Compound  Symmetry  Case  Functional  Remark  ω_max(Γ) [1/cm]
tetragonal GeGa2S4  I-4m2  -  MACE-MPA-0 (machine-learned potential)  without LO-TO splitting  327
trigonal AlGaNP  P3m1  -1% uniaxial strain parallel to [11-20]  PBEsol  without LO-TO splitting  665